DFT results

At the r2SCAN with HSE06 band edges level, the point defect Pb_Ca in alpha-CaF₂ (best-case growth conditions for incorporation, μ_Pb = 0 eV and μ_Ca = -5.04 eV with the elemental standard states as zero) (remark: an unsure finite-size correction; not checked against measurements) shows a ΔEf(q = -3) with the Fermi energy at the VBM of 25.78 eV and a ΔEf(q = -4) with the Fermi energy at the VBM of 34.96 eV.